Calculated properties

ionizing electron–Si$_2$H$_3$ collision producing SiH$_2$ + SiH⁺ + 2e in the gas phase, parent molecule: disilenyl radical; ωB97M-V//ωB97X-D3(BJ) (remark: not checked against measurements); thermochemical threshold E$_{th}$(0 K): 10.07 eV
gas-phase dissociative electron attachment e⁻ + Mg(NH2)(OtBu) → Mg(NH2)⁻ + OtBu; B2GP-PLYP-D3(BJ)//ωB97X-D3(BJ) (remark: not checked against measurements); thermochemical threshold E$_{th}$(0 K): 3.28 eV
electron-impact ion-pair formation of Te⁺ and S⁻ from gas-phase TeS; PBE0-D3(BJ)//ωB97X-D3(BJ) (remark: not checked against measurements); thermochemical threshold E$_{th}$(0 K): 10.33 eV
the gas-phase dissociative electron attachment e⁻ + HfCl3(OiPr) → HfCl3⁻ + OiPr; PBE0-D3(BJ)//ωB97X-D3(BJ) (remark: not checked against measurements); thermochemical threshold E$_{th}$(0 K): 4.11 eV
gas-phase ion-pair formation e⁻ + NHSiMe3 → (CH3)2SiNH⁺ + CH3⁻ + e⁻, parent molecule: trimethylsilylaminyl radical; CCSD(T)//ωB97X-D3(BJ) (remark: not checked against measurements); thermochemical threshold E$_{th}$(0 K): 10.08 eV
the gas-phase ion-pair formation e⁻ + Ge(SiCl3)Cl3 → GeCl3⁻ + SiCl3⁺ + e⁻; PBE0-D3(BJ)//ωB97X-D3(BJ) (remark: not checked against measurements); thermochemical threshold E$_{th}$(0 K): 7.04 eV
the gas-phase dissociative ionization e⁻ + LaI2(OH) → LaI2⁺ + OH + 2 e⁻; ωB97M-V//ωB97X-D3(BJ) (remark: not checked against measurements); thermochemical threshold E$_{th}$(0 K): 11.55 eV
reaction PbBr$_2$(g) + e⁻ → PbBr⁺(g) + Br(g) + 2e⁻; PBE0-D3(BJ)//ωB97X-D3(BJ) (remark: not checked against measurements); thermochemical threshold E$_{th}$(0 K): 10.25 eV
polar dissociation of an isolated SiClBr molecule to SiCl⁺ and Br⁻ by electron impact; r²SCAN-D4//ωB97X-D3(BJ) (remark: not checked against measurements); thermochemical threshold E$_{th}$(0 K): 7.93 eV
gas-phase dissociative electron attachment e⁻ + SnMe2(SiH3) → SnMe2 + SiH3⁻; PBE0-D3(BJ)//ωB97X-D3(BJ) (remark: not checked against measurements); thermochemical threshold E$_{th}$(0 K): 0.38 eV
gas-phase dissociative ionization e⁻ + InH(NMe3) → InH⁺ + NMe3 + 2 e⁻; B2GP-PLYP-D3(BJ)//ωB97X-D3(BJ) (remark: not checked against measurements); thermochemical threshold E$_{th}$(0 K): 8.55 eV
PH⁻ + H dissociation channel of electron attachment to an isolated PH$_2$ molecule; r²SCAN-D4//ωB97X-D3(BJ) (remark: not checked against measurements); thermochemical threshold E$_{th}$(0 K): 2.27 eV
ScF⁻ + O dissociation channel of electron attachment to an isolated ScOF molecule; ωB97M-V//ωB97X-D3(BJ) (remark: not checked against measurements); thermochemical threshold E$_{th}$(0 K): 5.76 eV
gas-phase electron-impact dissociative ionization SeO$_2$Cl$_2$ + e⁻ → SeO$_2$Cl⁺ (rearranged) + Cl + 2e⁻; PBE0-D3(BJ)//ωB97X-D3(BJ) (remark: not checked against measurements); thermochemical threshold E$_{th}$(0 K): 11.84 eV
the gas-phase dissociative electron attachment e⁻ + Ga(hfac) → Ga⁻ + hfac, hfac: hexafluoroacetylacetonato; PBE0-D3(BJ)//ωB97X-D3(BJ) (remark: not checked against measurements; an atom's spin-orbit lowering may be too small); thermochemical threshold E$_{th}$(0 K): 4.22 eV
gas-phase electron-impact dissociative ionization CaO + e⁻ → O⁺ + Ca + 2e⁻; ωB97M-V//ωB97X-D3(BJ) (remark: not checked against measurements); thermochemical threshold E$_{th}$(0 K): 17.65 eV